Simulation summary

compound & space group & case & theory & remark & diffusion activation energy at constant vacancy concentration [eV] \\
\hline
RuTi & Pm-3m & La migration by the vacancy mechanism, on Ti's site, paired with a vacancy of Ti & r2SCAN & this method missed its lab check; an upper bound & 2.09 \\